| Formula | Space group | Functional | Remark | top zone-centre optical mode [cm-1] |
|---|---|---|---|---|
| Hg<sub>2</sub>Pb<sub>2</sub>SSe<sub>3</sub> | #160 | DFT (PBEsol) | without LO-TO splitting | 181 |